r²SCAN gives CrCo$_{2}$Ni$_{9}$ (P4/mmm, no. 123) a partial DOS of Cr 3d states at E$_{F}$ per eV and Cr atom of 2.63, a partial DOS of Co 3d states at E$_{F}$ per eV and Co atom of 0.91 and a partial DOS of Ni 3d states at E$_{F}$ per eV and Ni atom of 0.85.
r2SCAN+rVV10 gives CaLaTe2 (P4/mmm) a partial DOS of Ca 3d states at E$_{F}$ per eV and Ca atom of 0.27, a partial DOS of La 5d states at E$_{F}$ per eV and La atom of 0.84, a partial DOS of La 4f states at E$_{F}$ per eV and La atom of 0.18, a partial DOS of Te 5s states at E$_{F}$ per eV and Te atom of 0.002 and a partial DOS of Te 5p states at E$_{F}$ per eV and Te atom of 0.042.
r²SCAN gives YCuSn (P6$_{3}$mc, no. 186) a partial DOS of Y 4d states at E$_{F}$ per eV and Y atom of 0.22, a partial DOS of Cu 3d states at E$_{F}$ per eV and Cu atom of 0.036, a partial DOS of Sn 5s states at E$_{F}$ per eV and Sn atom of 0.002 and a partial DOS of Sn 5p states at E$_{F}$ per eV and Sn atom of 0.068.
r²SCAN predicts that Mg8Ir2In (C2/m) has a partial DOS of Ir 5d states at E$_{F}$ per eV and Ir atom of 0.29, a partial DOS of In 5s states at E$_{F}$ per eV and In atom of 0.041 and a partial DOS of In 5p states at E$_{F}$ per eV and In atom of 0.79.
r²SCAN predicts that La$_{3}$Cu$_{2}$Sn$_{4}$ (C2/m, no. 12) has a partial DOS of La 5d states at E$_{F}$ per eV and La atom of 0.58, a partial DOS of La 4f states at E$_{F}$ per eV and La atom of 0.062, a partial DOS of Cu 3d states at E$_{F}$ per eV and Cu atom of 0.075, a partial DOS of Sn 5s states at E$_{F}$ per eV and Sn atom of 0.015 and a partial DOS of Sn 5p states at E$_{F}$ per eV and Sn atom of 0.22.
r²SCAN gives ErRhSn (P$\bar{6}$2m, no. 189) a partial DOS of Er 5d states at E$_{F}$ per eV and Er atom of 0.48, a partial DOS of Rh 4d states at E$_{F}$ per eV and Rh atom of 0.48, a partial DOS of Sn 5s states at E$_{F}$ per eV and Sn atom of 0.015 and a partial DOS of Sn 5p states at E$_{F}$ per eV and Sn atom of 0.52.
r²SCAN gives Fe$_{2}$CoNi$_{3}$ (Cmmm, no. 65) a partial DOS of Fe 3d states at E$_{F}$ per eV and Fe atom of 0.48, a partial DOS of Co 3d states at E$_{F}$ per eV and Co atom of 0.45 and a partial DOS of Ni 3d states at E$_{F}$ per eV and Ni atom of 0.33.
r²SCAN predicts that ordered Sr$_{0.5}$Ca$_{0.5}$Pd (P4/mmm, no. 123) has a partial DOS of Sr 4d states at E$_{F}$ per eV and Sr atom of 0.36, a partial DOS of Ca 3d states at E$_{F}$ per eV and Ca atom of 0.26 and a partial DOS of Pd 4d states at E$_{F}$ per eV and Pd atom of 0.16.
r²SCAN predicts that Chevrel-phase CuMo$_{3}$S$_{4}$ (P$\bar{1}$, no. 2) has a partial DOS of Cu 3d states at E$_{F}$ per eV and Cu atom of 0.35, a partial DOS of Mo 4d states at E$_{F}$ per eV and Mo atom of 0.99 and a partial DOS of S 3p states at E$_{F}$ per eV and S atom of 0.33.
r²SCAN gives YMn4Si2 (Cmmm) a partial DOS of Y 4d states at E$_{F}$ per eV and Y atom of 0.28, a partial DOS of Mn 3d states at E$_{F}$ per eV and Mn atom of 0.39 and a partial DOS of Si 3p states at E$_{F}$ per eV and Si atom of 0.084.
r²SCAN gives La2Co2Si (C2/c) a partial DOS of La 5d states at E$_{F}$ per eV and La atom of 0.24, a partial DOS of La 4f states at E$_{F}$ per eV and La atom of 0.034, a partial DOS of Co 3d states at E$_{F}$ per eV and Co atom of 0.28 and a partial DOS of Si 3p states at E$_{F}$ per eV and Si atom of 0.18.
r²SCAN predicts that V$_{2}$Ni$_{3}$Ru (Cmmm, no. 65) has a partial DOS of V 3d states at E$_{F}$ per eV and V atom of 1.19, a partial DOS of Ni 3d states at E$_{F}$ per eV and Ni atom of 0.69 and a partial DOS of Ru 4d states at E$_{F}$ per eV and Ru atom of 0.63.
r²SCAN predicts that SrPtAgGa2 (P4/nmm) has a partial DOS of Sr 4d states at E$_{F}$ per eV and Sr atom of 0.55, a partial DOS of Pt 5d states at E$_{F}$ per eV and Pt atom of 0.25, a partial DOS of Ag 4d states at E$_{F}$ per eV and Ag atom of 0.071, a partial DOS of Ga 4s states at E$_{F}$ per eV and Ga atom of 0.053 and a partial DOS of Ga 4p states at E$_{F}$ per eV and Ga atom of 0.62.
r²SCAN predicts that V$_{2}$Pd$_{8}$Ag (C2/m, no. 12) has a partial DOS of V 3d states at E$_{F}$ per eV and V atom of 1.71, a partial DOS of Pd 4d states at E$_{F}$ per eV and Pd atom of 0.44 and a partial DOS of Ag 4d states at E$_{F}$ per eV and Ag atom of 0.10.
r²SCAN gives Zr$_{2}$CoCuSn$_{2}$ (P3m1, no. 156) a partial DOS of Zr 4d states at E$_{F}$ per eV and Zr atom of 0.11, a partial DOS of Co 3d states at E$_{F}$ per eV and Co atom of 0.15, a partial DOS of Cu 3d states at E$_{F}$ per eV and Cu atom of 0.013, a partial DOS of Sn 5s states at E$_{F}$ per eV and Sn atom of 0.001 and a partial DOS of Sn 5p states at E$_{F}$ per eV and Sn atom of 0.024.
r²SCAN predicts that HfZr6Nb (Amm2) has a partial DOS of Hf 5d states at E$_{F}$ per eV and Hf atom of 0.73, a partial DOS of Zr 4d states at E$_{F}$ per eV and Zr atom of 0.71 and a partial DOS of Nb 4d states at E$_{F}$ per eV and Nb atom of 0.94.
r²SCAN gives Na2Cu2TiSe4 (C2/m) a partial DOS of Cu 3d states at E$_{F}$ per eV and Cu atom of 0.089, a partial DOS of Ti 3d states at E$_{F}$ per eV and Ti atom of 0.36 and a partial DOS of Se 4p states at E$_{F}$ per eV and Se atom of 0.10.
r²SCAN predicts that LaPd$_{4}$As$_{2}$ (Cmmm, no. 65) has a partial DOS of La 5d states at E$_{F}$ per eV and La atom of 0.57, a partial DOS of La 4f states at E$_{F}$ per eV and La atom of 0.061, a partial DOS of Pd 4d states at E$_{F}$ per eV and Pd atom of 0.27, a partial DOS of As 4s states at E$_{F}$ per eV and As atom of 0.064 and a partial DOS of As 4p states at E$_{F}$ per eV and As atom of 0.31.
r²SCAN gives MgSn (C2/m) a partial DOS of Sn 5s states at E$_{F}$ per eV and Sn atom of 0.056 and a partial DOS of Sn 5p states at E$_{F}$ per eV and Sn atom of 0.50.
r²SCAN predicts that ScHf3Zr4N8 (R-3m) has a partial DOS of Sc 3d states at E$_{F}$ per eV and Sc atom of 0.31, a partial DOS of Hf 5d states at E$_{F}$ per eV and Hf atom of 0.36, a partial DOS of Zr 4d states at E$_{F}$ per eV and Zr atom of 0.63 and a partial DOS of N 2p states at E$_{F}$ per eV and N atom of 0.10.
r²SCAN gives Cu3Al (Immm) a partial DOS of Cu 3d states at E$_{F}$ per eV and Cu atom of 0.089 and a partial DOS of Al 3p states at E$_{F}$ per eV and Al atom of 0.43.
r²SCAN predicts that Ta$_{2}$IrB$_{2}$ (Immm, no. 71) has a partial DOS of Ta 5d states at E$_{F}$ per eV and Ta atom of 0.61, a partial DOS of Ir 5d states at E$_{F}$ per eV and Ir atom of 0.62 and a partial DOS of B 2p states at E$_{F}$ per eV and B atom of 0.099.
r²SCAN predicts that Y2TiSi2 (P4/mbm) has a partial DOS of Y 4d states at E$_{F}$ per eV and Y atom of 0.39, a partial DOS of Ti 3d states at E$_{F}$ per eV and Ti atom of 0.99 and a partial DOS of Si 3p states at E$_{F}$ per eV and Si atom of 0.084.
r²SCAN predicts that CaRhGa4 (Pmma) has a partial DOS of Ca 3d states at E$_{F}$ per eV and Ca atom of 0.17, a partial DOS of Rh 4d states at E$_{F}$ per eV and Rh atom of 0.20, a partial DOS of Ga 4s states at E$_{F}$ per eV and Ga atom of 0.023 and a partial DOS of Ga 4p states at E$_{F}$ per eV and Ga atom of 0.19.
r²SCAN gives K3CeF8 (Pm-3m) a partial DOS of Ce 5d states at E$_{F}$ per eV and Ce atom of 0.002, a partial DOS of Ce 4f states at E$_{F}$ per eV and Ce atom of 0.003 and a partial DOS of F 2p states at E$_{F}$ per eV and F atom of 1.20.
r²SCAN gives Ni$_{6}$PdCu$_{5}$ (Immm, no. 71) a partial DOS of Ni 3d states at E$_{F}$ per eV and Ni atom of 1.40, a partial DOS of Pd 4d states at E$_{F}$ per eV and Pd atom of 0.59 and a partial DOS of Cu 3d states at E$_{F}$ per eV and Cu atom of 0.25.
r2SCAN+rVV10 predicts that Y$_{3}$AlC$_{3}$ (Pmma, no. 51) has a partial DOS of Y 4d states at E$_{F}$ per eV and Y atom of 0.40, a partial DOS of Al 3p states at E$_{F}$ per eV and Al atom of 0.25 and a partial DOS of C 2p states at E$_{F}$ per eV and C atom of 0.14.
r²SCAN predicts that CrRh3 (P63/mmc) has a partial DOS of Cr 3d states at E$_{F}$ per eV and Cr atom of 1.11 and a partial DOS of Rh 4d states at E$_{F}$ per eV and Rh atom of 0.92.
r²SCAN gives Cu3Ni3Te8 (R-3m) a partial DOS of Cu 3d states at E$_{F}$ per eV and Cu atom of 0.24, a partial DOS of Ni 3d states at E$_{F}$ per eV and Ni atom of 0.66, a partial DOS of Te 5s states at E$_{F}$ per eV and Te atom of 0.030 and a partial DOS of Te 5p states at E$_{F}$ per eV and Te atom of 0.66.
r²SCAN gives La$_{2}$Pt$_{8}$Sb (Amm2, no. 38) a partial DOS of La 5d states at E$_{F}$ per eV and La atom of 0.31, a partial DOS of La 4f states at E$_{F}$ per eV and La atom of 0.045, a partial DOS of Pt 5d states at E$_{F}$ per eV and Pt atom of 0.42, a partial DOS of Sb 5s states at E$_{F}$ per eV and Sb atom of 0.055 and a partial DOS of Sb 5p states at E$_{F}$ per eV and Sb atom of 0.30.
r²SCAN gives Pd$_{4}$AuHgAs (P4/mmm, no. 123) a partial DOS of Pd 4d states at E$_{F}$ per eV and Pd atom of 0.15, a partial DOS of Au 5d states at E$_{F}$ per eV and Au atom of 0.039, a partial DOS of Hg 5d states at E$_{F}$ per eV and Hg atom of 0.013, a partial DOS of As 4s states at E$_{F}$ per eV and As atom of 0.041 and a partial DOS of As 4p states at E$_{F}$ per eV and As atom of 0.32.
r²SCAN predicts that PdZn$_{2}$In (P6$_{3}$/mmc, no. 194) has a partial DOS of Pd 4d states at E$_{F}$ per eV and Pd atom of 0.13, a partial DOS of Zn 3d states at E$_{F}$ per eV and Zn atom of 0.006, a partial DOS of In 5s states at E$_{F}$ per eV and In atom of 0.056 and a partial DOS of In 5p states at E$_{F}$ per eV and In atom of 0.44.